Q: What does r²SCAN+rVV10//rev-vdW-DF2 give for O adatom on Ru(0001) precovered with 5.9 O atoms per nm² (slab area 1.02 × 10⁻¹⁴ cm² per cell) (remark: the same calculation in rev-vdW-DF2 missed its lab check on clean surfaces)?
A: The formation energy relative to H2O(g) and H2(g) is 0.02 eV and the weakening of adsorption relative to the clean surface (positive if weaker) is 0.74 eV.